crystal, space group, theory, remark, energy of formation [eV per atom], experimental value
Al3 Ga5 N4 Sb4, #160, optB88-vdW, doubtful: it includes the strain energy of another functional's geometry, -0.3, -
diindium selenide, #164, WC, doubtful: it includes the strain energy of another functional's geometry, -0.3, -
F1 Mg1 P1 Pb1, #129, LDA, -, -1.1, -
Al2 B2 Co3, #65, PBEsol, -, -0.5, -
Be2 Cd1 Hg1 Te4, #121, TPSS, doubtful: it includes the strain energy of another functional's geometry, -0.3, -
ZrSPo, Pnma, HSE06+D3(BJ), -, -1.3, -
β-plumbic oxide, -, PBEsol, -, -0.9, "formation enthalpy -277.4 kJ/mol (tetragonal, 298 K)"
Ag5 Pd1 Sn2, #160, PBEsol, -, -0.1, -
CoPt2In3, P-3m1, rVV10, -, -0.1, -
Bi2 Sb1 Se4, #74, PET-OMat-S (machine-learned potential), -, -0.3, -
Fe1 Mn2 Ni8 Pt1, #8, PET-OMat-S (machine-learned potential), -, -0.1, -
Li2 Mg1 S4 Si1, #121, HSE06, -, -1.3, -